| Formula | Theory | Remark | log₁₀ of the concentration of compensating charges in cm⁻³ |
|---|---|---|---|
| crystal of SnO grown at anion share 0 and a temperature of 500 °C, with sodium doping of 10^16 per cm³ | Our DFT code (r2SCAN) | an upper limit | 12 |
| Ga-doped Ge with a doping level of 10^20.05 cm⁻³ and a growth temperature of 900 °C | HSE (25% exact exchange in Si, 33% in Ge) defect energies with mass action | an upper limit | 12 |
| diamond (C) containing 10^19.7 B atoms/cm³, synthesized in 10^−1 bar of hydrogen at 1700 °C and subsequently heat-treated at 700 °C | Our DFT code (r2SCAN) | hydrogen from H2 or its compound with the anion, whichever gives it the lower chemical potential; an upper limit | 12 |
| crystal of WS2 grown at anion share 0.9 and a temperature of 1100 °C, with niobium doping of 10^20.3 per cm³ | VASP (PBEsol) | an upper limit | 12 |
| crystal of Cu2O grown at anion share 1 and a temperature of 450 °C, with lithium doping of 10^15.2 per cm³ | VASP (PBEsol) | - | 12.69 |
| CuGaO2:Li ([Li] = 10^18.5 cm⁻³, growth temperature 900 °C, anion share 0.4, Cu share 1) | VASP (PBEsol with hybrid band edges) | - | 16.75 |
| B-doped SiGe (5% Ge, [B] = 10^16.1 cm⁻³) grown at 700 °C | VASP (PBEsol) | an upper limit | 12 |
| 4H-SiC sample with 10^15.4 aluminum impurity atoms per cubic centimeter, grown at an anion share of 1 and a temperature of 1200 °C | Our DFT code (r2SCAN) | an upper limit | 12 |
| crystal of SnS grown at anion share 1 and a temperature of 300 °C, with thallium doping of 10^18.5 per cm³ | VASP (PBEsol with hybrid band edges) | an upper limit | 12 |
| crystal of GaAs grown at anion share 0.4 and a temperature of 700 °C, with zinc doping of 10^17 per cm³ | Our DFT code (r2SCAN) | an upper limit | 12 |
| (Na, Pb)-codoped SnO (10^19.56 and 10^19.4 cm⁻³, respectively) grown at 300 °C and an anion share of 1 | VASP (PBEsol) | an upper limit | 12 |